Calculated properties

compound  space group  system  functional  enthalpy of solution of Ag substituting for Mo [eV]  ΔH_sol(Ag on Mo site) at saturation [eV]  change in supercell volume on replacing one molybdenum atom with silver [Å^3]
HfMo7  C2/m  Ag in dilute solid solution  DFT (r2SCAN)  2.00  2.00  1.7